1. OH-terminated α-cristobalite SiO2(101) with 4.9 single Si-OH groups per nm², band of the umbrella of CH3 bonded to N (mixed with the antisymmetric deformation of CH3 bonded to N; 6 modes per cell) at the reacting site after the step La-O-H* + Hf(NMe2)4 → La-O-Hf(NMe2)3* + HNMe2 (earlier: LaCp3 binds at O-H and loses Cp as CpH, then H2O replaces the grafted group's Cp with OH, releasing CpH (twice)), simulation cell of 1.6 nm²: GGA-PBEsol (remark: not checked against measurements; another conformer than in r2SCAN+rVV10; other bonds also changed, which the equation doesn't show; the product may have lower forms) infrared intensity (per cell, field normal to the surface) 4.5 km/mol